Computed values

Task: estimate the LDA result for hexagonal SiP in P63/mmc (remark: doubtful: it includes the strain energy of another functional's geometry).
Answer: enthalpy of formation -0.01 eV per atom
As measured, SiP (Cmc21) has a formation enthalpy of -62 kJ/mol, or -0.321 eV/atom (298 K, relative to white phosphorus).